First-principles data

Calculations on Y3SeS2 (space group P-3m1) with DFT-r2SCAN yield a density of states within about 0.2 eV of the Fermi level of 0.471 states/eV per atom, a Drude plasma energy (mean over directions) of 5.345 eV, a Drude plasma energy (in the basal plane) of 5.393 eV, a Drude plasma energy (along c) of 5.246 eV, a resistivity times mean free path, ρλ (mean over directions) of 13.14 10⁻¹⁶ Ω m² and a resistivity times mean free path, ρλ (in the basal plane) of 12.82 10⁻¹⁶ Ω m².
With DFT-HSE06, we obtain for Pt3Zn2Sb (space group P-3m1) (remark: doubtful: it relaxed to a cell whose proportions differ from the given one's by over 8%; without LO-TO splitting) a highest zone-center phonon of 179 cm⁻¹.